Simulation summary

1. TaNbCo4 (space group F-43m), neutral Co vacancy, 24-atom cell: DFT (PBEsol) average outward displacement of the defect's nearest neighbors -0.060 Å, maximum host-atom displacement Δr$_{max}$ 0.066 Å
2. CuGeAs (space group F-43m), neutral As-on-Cu antisite, 24-atom cell: DFT-LDA average outward displacement of the defect's nearest neighbors 0.133 Å, maximum host-atom displacement Δr$_{max}$ 0.139 Å